Calculated properties

compound	symmetry	system	functional	remark	result
cubic ZrN (zirconium nitride)	No. 225	Mg impurity, Δμi ≤ 0 and vacancy E_f ≥ 0 as the only bounds on the rich limits, no limits from other compounds	r2SCAN meta-GGA	this method missed its lab check	Q (V_Zr mechanism, equilibrium, Zr-rich, from the most stable site) 6.31 eV; activation energy for Zr-vacancy-mediated diffusion at equilibrium under N-rich conditions, referenced to the most stable site 4.09 eV
orthorhombic ZrSi2 (zirconium disilicide)	No. 63	V impurity, Δμi ≤ 0 and vacancy E_f ≥ 0 as the only bounds on the rich limits, no limits from other compounds	RPBE on r2SCAN geometries	the same calculation in r2SCAN missed its lab check; this route is in doubt	Q (V_Zr mechanism, equilibrium, Zr-rich, from the most stable site) 8.37 eV; activation energy for Zr-vacancy-mediated diffusion at equilibrium under Si-rich conditions, referenced to the most stable site 5.41 eV